Crystal; Space group; Case; Functional; Remark; Result
c-boron nitride; -; magnesium atom occupying a boron lattice site paired with a silicon atom occupying a boron lattice site, net charge 0, C1 with pseudo-Cs symmetry; HSE06 at r2SCAN's lattice; -; average Si–N bond length over 4 bonds to the defect Si 1.674 angstrom
lone Co adatom on biaxially stretched single-layer WSe2 (1.5% tensile strain); -; -; DFT (PBEsol); "the same calculation in r2SCAN+rVV10 missed its lab check on barriers; the adatom is metastable, as it's lower once it enters or rearranges the surface; it may sink or react before it hops"; lowest hopping diffusion barrier 1.005 eV
reaction Si2H6* → 2 SiH3* on Si-terminated PtSi(011) (axes b < a < c) precovered with 5.1 F per nm²; -; supercell area of 1.58 nm²; r2SCAN+rVV10//rev-vdW-DF2; "the same calculation in rev-vdW-DF2 missed its lab check on clean surfaces' barriers; it may split as it lands; only an estimate, as no saddle converged"; barrier height from the adsorbed reactant to the transition state 2.09 eV
tetragonal NbP (niobium phosphide); I4_1md, tetragonal; free-standing 0.66 nm thick (112) film, asymmetric slab of 6 atomic layers, ordered Cl adlayer (3.4 atoms/nm²) on the Nb-terminated top surface; DFT (r2SCAN); magnetic here, unlike the bulk, perhaps spuriously; "adsorption height of Cl relative to the highest film atom 1.91 angstrom; shortest Cl–Nb adsorbate–substrate distance 2.55 angstrom"
monoclinic YAl3N4; Cm, monoclinic; bismuth atom occupying an aluminum lattice site, chemically ordered alloy, 2a site, 4 N neighbors, mean bond length 1.96 Å, elemental reservoirs; rev-vdW-DF2 with HSE06 band edges; not checked against measurements; "ΔHf (EF = E_VBM + Eg/2) 4.81 eV; equilibrium charge state for a mid-gap Fermi level 0.00 e"
the reaction AlClF2* → AlClF* + F* on Al-terminated D023-ZrAl3(110); -; -; optB88-vdW//rev-vdW-DF2; the same calculation in rev-vdW-DF2 missed its lab check; "barrier height from the adsorbed reactant to the transition state 0.52 eV; saddle-point energy with respect to the gaseous reactant -1.82 eV"
La+V co-substituted HfO2 with the tetragonal P42/nmc structure (cation-site fractions: 6.25% La, 6.25% V); -; relaxed lattice parameters and positions (zero stress), one Hf28La2V2O64 SQS, no configurational averaging; HSE06 on r2SCAN+rVV10 geometries; "the same calculation in r2SCAN+rVV10 missed its lab check; the tetragonal cell is distorted, and is tetragonal only on average"; energy above the polar orthorhombic phase (Pca2_1) -26.4 meV per formula unit
the reaction RhH(CO)4* → Rh(CO)4* + H* on Rh(111) precovered with 7.9 O per nm²; -; 1.01 nm² cell; rev-vdW-DF2; "the layer rearranges into a higher form than its reference, and a lower one may exist; the search may have missed a lower arrangement of the layer; the saddle is mainly another motion than the bond's breaking"; "Rh-H bond length in the transition state (breaking bond) 2.00 angstrom; TS imaginary mode frequency with a frozen slab (absolute value) 210 1/cm; q_Bader(ads) at the TS -0.21 e; zero-point energy correction to the forward activation energy -0.10 eV"